LDA predicts that Zr4Ni3Ir (space group Pmm2) has a density of 9.35 g/cm³, an energy above competing phases of 11 meV/atom and a states at Fermi level of 0.67 per eV per atom.
r²SCAN+D4 gives NdBiO$_{2}$Br$_{2}$ (space group P4mm) a density of 7.24 g/cm³ and an energy above competing phases of 3 meV/atom.
r²SCAN predicts that CsAsSe2 (space group P21/c) has a density of 4.29 g/cm³, an energy above competing phases of -12 meV/atom and a cohesive energy of 2.91 eV/atom.
r²SCAN predicts that SrPd5Sb3 (space group Cmcm) has a density of 8.55 g/cm³, an energy above competing phases of 17 meV/atom, a cohesive energy of 3.97 eV/atom and a states at Fermi level of 0.40 per eV per atom.
r²SCAN gives ZrNbSb (space group Pnma) a density of 8.08 g/cm³, an energy above competing phases of 7 meV/atom, a cohesive energy of 5.51 eV/atom and a states at Fermi level of 0.45 per eV per atom.
r²SCAN+rVV10 predicts that Sc$_{3}$OsC$_{4}$ (space group Immm) has a density of 6.76 g/cm³, an energy above competing phases of -5 meV/atom, a cohesive energy of 7.08 eV/atom and a states at Fermi level of 0.29 per eV per atom.
r²SCAN gives double perovskite La$_{2}$MgRhO$_{6}$ a density of 6.76 g/cm³, an energy above competing phases of -34 meV/atom and a cohesive energy of 6.00 eV/atom.
r²SCAN gives La$_{36}$W$_{5}$TeO$_{72}$ (space group P-1) a density of 6.53 g/cm³, an energy above competing phases of 0 meV/atom and a cohesive energy of 6.87 eV/atom.
r²SCAN predicts that In$_{16}$O$_{23}$ (space group P1) (spin polarisation off) has a density of 6.98 g/cm³ and a cohesive energy of 4.45 eV/atom.
r²SCAN predicts that Li$_{2}$Pd$_{5}$Si (space group Cmcm) has a density of 8.50 g/cm³, a cohesive energy of 4.02 eV/atom and a states at Fermi level of 0.418 per eV per atom.
r²SCAN+rVV10 predicts that SnWO4 (space group Pnna) has a density of 7.49 g/cm³, an energy above competing phases of 4 meV/atom and a cohesive energy of 5.94 eV/atom.
r²SCAN predicts that Cu$_{2}$SiSe$_{3}$ (space group Cc) has a density of 5.25 g/cm³ and a cohesive energy of 3.69 eV/atom. Experimentally, it has a density of 5.237 g/cm³ (β, monoclinic, X-ray density).
r²SCAN+rVV10 predicts that Na$_{3}$AsSe$_{3}$ (space group P2$_{1}$3) has a density of 3.69 g/cm³, an energy above competing phases of -42 meV/atom and a cohesive energy of 3.03 eV/atom.
r²SCAN+rVV10 predicts that Sr$_{3}$SiO$_{5}$ (space group I4/mcm) has a density of 4.90 g/cm³, an energy above competing phases of 6 meV/atom and a cohesive energy of 6.05 eV/atom.
r²SCAN predicts that BaSm2PtO5 (space group P4/mbm) has a density of 8.96 g/cm³ and an energy above competing phases of -33 meV/atom.
optB86b-vdW gives ScSF (space group Pmmn) a density of 2.87 g/cm³ and an energy above competing phases of 95 meV/atom.
r²SCAN predicts that MgHg$_{2}$Te$_{3}$ (space group Cc) has a density of 6.42 g/cm³, an energy above competing phases of 13 meV/atom and a cohesive energy of 2.05 eV/atom.
r²SCAN gives rock-salt MnN a density of 6.23 g/cm³, an energy above competing phases of -97 meV/atom, a cohesive energy of 4.60 eV/atom and a states at Fermi level of 0.30 per eV per atom.
r²SCAN+rVV10 predicts that InCrO$_{3}$ (space group R3c) has a density of 6.56 g/cm³, an energy above competing phases of 45 meV/atom and a cohesive energy of 5.14 eV/atom.
LDA predicts that Zr$_{2}$Ge (space group I4/mcm) has a density of 7.45 g/cm³, an energy above competing phases of -22 meV/atom and a states at Fermi level of 0.51 per eV per atom.
r²SCAN predicts that K$_{3}$Pt$_{7}$B$_{2}$ (space group R-3m) has a density of 12.05 g/cm³, an energy above competing phases of 3 meV/atom, a cohesive energy of 4.91 eV/atom and a states at Fermi level of 0.36 per eV per atom.
r²SCAN gives RuTa$_{11}$N$_{12}$ (space group R32) a density of 14.55 g/cm³, an energy above competing phases of 114 meV/atom, a cohesive energy of 7.48 eV/atom and a states at Fermi level of 0.10 per eV per atom.
r²SCAN+D4 gives HfTeSe (space group P21/m) a density of 7.29 g/cm³ and an energy above competing phases of 8 meV/atom.
r²SCAN predicts that Tl$_{2}$Au$_{2}$P$_{2}$Se$_{6}$ (space group C2/m) has a density of 6.81 g/cm³, an energy above competing phases of -7 meV/atom and a cohesive energy of 3.02 eV/atom.